[N12] Hf3Zr3As3P2N [Cm]: E_f = -1.32 eV atom⁻¹
[mBEEF] tetragonal CsRbSe [P42/mmc]: E_f = -1.22 eV atom⁻¹
[r2SCAN meta-GGA] BaB2ZrO6 [R-3]: E_f = -3.18 eV atom⁻¹
[OFR2] FeB-type HfSi: E_f = -0.82 eV atom⁻¹; vs measured: formation enthalpy -34 kcal/mol (298 K, listed as formation energy)
[DFT (PBEsol)] orthorhombic Fe2GaB2 [Cmmm]: E_f = -0.31 eV atom⁻¹
[HSE06 hybrid DFT] tetragonal HfPt6Ga [P4/mmm] (remark: doubtful: it includes the strain energy of another functional's geometry): E_f = -0.94 eV atom⁻¹
[DFT (PBEsol)] HfW2VC4 [P4/mmm]: E_f = -0.29 eV atom⁻¹
[HSE06 hybrid DFT] trigonal MgHgZn2Te4 [P3m1] (remark: doubtful: it includes the strain energy of another functional's geometry): E_f = -0.62 eV atom⁻¹